Crystal, Symmetry, Theory, Result
CaYPdCu, Amm2, DFT-r2SCAN, Cu quadrupolar coupling constant C_Q (absolute value) 16.9 MHz; highest Cu NQR frequency 8.90 MHz
Eu2I3Br, P3m1, r2SCAN+rVV10, average Bader volume of Eu 22.0 Å^3; average Bader volume of I 53.0 Å^3; average Bader volume of Br 41.7 Å^3
LiYUSe4, Imma, r2SCAN+rVV10, hull distance 33 meV per atom; cohesive energy 4.99 eV/atom; theoretical density 5.45 g/cm3; DFT+SOC formation energy -1.740 eV/atom
InTeSe3, P2_1/m, r2SCAN+rVV10, imaginary part of the dielectric constant due to interband transitions at 3 eV 12; imaginary part of the dielectric constant due to interband transitions at 5 eV 5.5